First-principles data

o-phase Hf0.5Zr0.5O2(100) on an amorphous SiO2 layer, O atom (bonded to 2 Si at 1.62 to 1.64 Å with an angle of 114°; 2.5 Å from the defect's centre; 4.4 Å into the amorphous SiO2 from the interface) at an O vacancy (charge 0; 5.7 Å into the amorphous SiO2 from the interface) in a stack; r²SCAN ΔSCF on HSE06 geometries (remark: atoms' shifts narrowly missed their lab check; one small model of the interface; the alloy is an ordered stand-in); core-level O 1s binding-energy shift (relative to the same atom without the defect) -0.36 eV
Cr monomer at an A step (square microfacet) on Cu(111); r²SCAN+rVV10; distance to the nearest Cu atom (at the step's foot) 2.56 Å; Bader charge (at the step's foot) 0.59 e; magnitude of its Hirshfeld spin moment (at the step's foot) 4.36 μB